Simulation summary

Q: What does r2SCAN meta-GGA give for SrPt5Ge3 (space group Cmcm)?
A: The dNN(Pt–Ge) is 2.36 angstrom and the dNN(Sr–Ge) is 3.40 angstrom.

Q: What does r2SCAN meta-GGA give for CsPbSn (space group P4/nmm, no. 129)?
A: The dNN(Pb–Sn) is 3.15 angstrom and the dNN(Cs–Sn) is 3.99 angstrom.

Task: estimate the r²SCAN+U result for DyMn2O5 (space group Pbam, no. 55).
Answer: dNN(Mn–O) 1.86 angstrom and dNN(Dy–O) 2.32 angstrom

Task: estimate the r²SCAN+rVV10 result for GdErO2Br2 (space group P4mm, no. 99).
Answer: dNN(Er–O) 2.20 angstrom, dNN(Gd–O) 2.25 angstrom, dNN(Gd–Br) 3.15 angstrom and dNN(Er–Br) 3.16 angstrom

Q: What does r2SCAN meta-GGA give for Li3ScU2S6 (space group C2/m)?
A: The dNN(Li–S) is 2.59 angstrom, the dNN(Sc–S) is 2.63 angstrom and the dNN(U–S) is 2.78 angstrom.

Q: What does r2SCAN meta-GGA give for RaU2O7 (space group I4_1/amd, no. 141)?
A: The dNN(U–O) is 1.87 angstrom and the dNN(Ra–O) is 2.93 angstrom.

Task: estimate the r2SCAN meta-GGA result for ScPdCuSn (space group F-43m, no. 216).
Answer: dNN(Pd–Sn) 2.80 angstrom, dNN(Sc–Cu) 2.80 angstrom and dNN(Sc–Pd) 2.80 angstrom

Q: What does r2SCAN meta-GGA give for LaIr4In (space group F-43m)?
A: The minimum Ir–Ir interatomic distance is 2.66 angstrom, the dNN(Ir–In) is 3.14 angstrom and the dNN(La–Ir) is 3.15 angstrom.

Q: What does r²SCAN+U give for Fr2TlCeF6 (space group Fm-3m, no. 225)?
A: The dNN(Ce–F) is 2.29 angstrom, the dNN(Tl–F) is 2.67 angstrom and the dNN(Fr–F) is 3.51 angstrom.

Q: What does r²SCAN+rVV10 give for C10H8Cl2CuN2 (space group C2/c, no. 15)?
A: The dNN(H–C) is 1.08 angstrom, the dNN(N–C) is 1.33 angstrom, the dNN(N–Cu) is 2.02 angstrom and the dNN(Cu–Cl) is 2.27 angstrom.

Q: What does r²SCAN+U+rVV10 give for Cs3TlCo2Br8 (space group P-3m1, no. 164)?
A: The dNN(Co–Br) is 2.36 angstrom, the dNN(Tl–Br) is 3.12 angstrom and the dNN(Cs–Br) is 3.45 angstrom.

Q: What does r2SCAN meta-GGA give for LaScGa (space group Pnma, no. 62)?
A: The dNN(Sc–Ga) is 2.84 angstrom and the dNN(La–Ga) is 3.23 angstrom.

Task: estimate the r2SCAN meta-GGA result for CaRuO3 (space group R-3).
Answer: dNN(Ru–O) 2.00 angstrom and dNN(Ca–O) 2.28 angstrom

Q: What does r2SCAN meta-GGA give for ordered Ta2Ga0.5Al0.5 (space group P4/mcc, no. 124)?
A: The minimum Al–Al interatomic distance is 2.55 angstrom, the minimum Ga–Ga interatomic distance is 2.55 angstrom and the dNN(Ta–Ga) is 2.69 angstrom.

Task: estimate the r²SCAN+rVV10 result for phosphorus dioxide fluoride (space group P2_12_12_1, no. 19).
Answer: dNN(P–O) 1.44 angstrom and dNN(P–F) 1.52 angstrom

Q: What does r2SCAN meta-GGA give for La2AgAl7 (space group P4mm)?
A: The dNN(Ag–Al) is 2.54 angstrom, the minimum Al–Al interatomic distance is 2.55 angstrom and the dNN(La–Al) is 3.28 angstrom.

Task: estimate the r2SCAN meta-GGA result for Sr2AuSn6 (space group Amm2).
Answer: dNN(Au–Sn) 2.67 angstrom, minimum Sn–Sn interatomic distance 2.84 angstrom, dNN(Sr–Sn) 3.41 angstrom and dNN(Sr–Au) 3.49 angstrom

Task: estimate the r2SCAN meta-GGA result for cobalt diarsenide (space group Pbca, no. 61).
Answer: dNN(Co–As) 2.30 angstrom

Q: What does r2SCAN meta-GGA give for Na2LiCuF6 (space group P21/c)?
A: The dNN(Cu–F) is 1.89 angstrom, the dNN(Li–F) is 2.00 angstrom and the dNN(Na–F) is 2.27 angstrom.

Q: What does r2SCAN meta-GGA give for Sc2ZrPtO (space group P4/mmm)?
A: The dNN(Sc–O) is 2.14 angstrom, the dNN(Zr–O) is 2.21 angstrom and the dNN(Zr–Pt) is 3.03 angstrom.

Q: What does r²SCAN+U+rVV10 give for Cs3Pb2CuCl9 (space group C2/m, no. 12)?
A: The dNN(Cu–Cl) is 2.32 angstrom, the dNN(Pb–Cl) is 2.74 angstrom and the dNN(Cs–Cl) is 3.64 angstrom.

Q: What does r²SCAN+rVV10 give for C16H13NO3 (space group P-1, no. 2)?
A: The dNN(H–O) is 1.00 angstrom, the dNN(C–H) is 1.08 angstrom, the dNN(C–O) is 1.24 angstrom, the dNN(C–N) is 1.34 angstrom and the minimum C–C interatomic distance is 1.36 angstrom.

Task: estimate the r2SCAN meta-GGA result for PdAu2Sn2Sb2 (space group C2/m, no. 12).
Answer: dNN(Pd–Sb) 2.71 angstrom, dNN(Au–Sb) 2.73 angstrom and dNN(Pd–Sn) 2.77 angstrom

Task: estimate the r2SCAN meta-GGA result for Ba3MoO6 (space group C2/m, no. 12).
Answer: dNN(Mo–O) 1.93 angstrom and dNN(Ba–O) 2.58 angstrom